reaction Ti(N(CH3)2)3(Cp)* → Ti(CH3NCH2)(N(CH3)2)2(Cp)* + H* on Si-terminated C54-TiSi2(111) precovered with 2.8 (Cp) per nm², 1.82 nm² cell by harmonic transition-state theory on RPBE//rev-vdW-DF2 (remark: may be too fast, as any rise to the separated fragments isn't counted; the reactant is unbound in this method, so this means little) => base-10 logarithm of the forward reaction rate constant in s⁻¹ at 200 °C -5.4, base-10 logarithm of the forward reaction rate constant in s⁻¹ at 300 °C -2.5, base-10 logarithm of the forward reaction rate constant in s⁻¹ at 400 °C -0.4